First-principles data

Formula & Space group & System & Theory & Result \\
\hline
InGeTe & R-3m & Pb substituting for In, 1 in 8 & r²SCAN+D3(BJ) & cell parameter a 4.217 Å; lattice constant c 36.94 Å; doped-site bond distance d_avg, averaged over the 4 nearest neighbours 2.918 Å; lattice volume change on a per-atom basis 1.281 % \\
BaIrPdIn2 & P4/nmm & (100) surface, 7.0 Å film & PBEsol & DOS near E_F (about ±0.2 eV) 0.667 states/eV per atom \\